Calculated properties

- AgCu2Sn4, slab model of the (10-11) surface, around 7 Å in thickness, indices relative to the ordered structure's axes, outermost Sn exchanged for Al: DFT (LDA) calculated electronic band gap 0.0 eV